[r²SCAN] Y₄Bi₃Sb in #221, V_Sb⁰ defect, 32 atoms per supercell, pure elements as reference: E_form = 3.75 eV
[GGA-PBEsol] WMoSe₂Te₂ in #156, Hᵢ⁰ defect, 24 atoms per supercell, pure elements as reference (remark: doubtful: it includes the strain energy of another functional's geometry): E_form = 0.73 eV
[PBE+D3(BJ)] GeSi₂N₄ in #9, Nᵢ⁰ defect, 28 atoms per supercell, pure elements as reference (remark: doubtful: it includes the strain energy of another functional's geometry): E_form = 3.99 eV
[DFT-LDA] MoP (molybdenum monophosphide) in #38, Moᵢ⁰ defect, (101̄0) biaxial strain ε = +2%, 32-atom cell, P-rich limit (remark: doubtful: it includes the strain energy of another functional's geometry): E_form = 7.02 eV
[revPBE] CdZnSSe in #160, V_Cd⁰ defect, 28 atoms per supercell, pure elements as reference (remark: doubtful: it includes the strain energy of another functional's geometry): E_form = 3.22 eV
[SevenNet-0 (machine-learned potential)] HfZr₂TiO₈ in #8, V_O⁰ defect (site 7 of 8), 36 atoms per supercell, pure elements as reference: E_form = 5.37 eV
[DFT-LDA] Ta₂NbC₃ in #164, V_Nb⁰ defect, 24 atoms per supercell, pure elements as reference (remark: doubtful: it includes the strain energy of another functional's geometry): E_form = 4.85 eV
[GGA-PBE] WSSe, V_S⁰ defect in a sheet, 36 atoms per supercell, pure elements as reference (remark: doubtful: it includes the strain energy of another functional's geometry): E_form = 3.20 eV
[SevenNet-l3i5 (machine-learned potential)] Sc₂InAlO₆ in #146, V_In⁰ defect, 40 atoms per supercell, pure elements as reference: E_form = 6.20 eV
[GGA-PBEsol] MgCd₅S₃Se₃ in #6, Seᵢ⁰ defect, 24 atoms per supercell, pure elements as reference: E_form = 1.68 eV
[MACE-MPA-0 (machine-learned potential)] SnSi₄C₅ in #160, Si_Sn⁰ defect, 40 atoms per supercell, pure elements as reference: E_form = -2.63 eV
[PET-MAD-S 1.6 (machine-learned potential)] Si₅C in #44, Cᵢ⁰ defect, 30-atom host supercell, Si-rich regime: E_form = 1.27 eV